* YPtSb(110)/CdZnTe2(100) [zincblende (110)] heterointerface: r2SCAN+rVV10 with HSE06 band edges valence offset (film less substrate) 1.66 eV, conduction offset (film less substrate) 0.769 eV
* ZnGa2S4(100)/hexagonal CdSe(11-20) heterointerface: r2SCAN+rVV10 with HSE06 band edges valence offset (film less substrate) -1.88 eV, conduction offset (film less substrate) 0.232 eV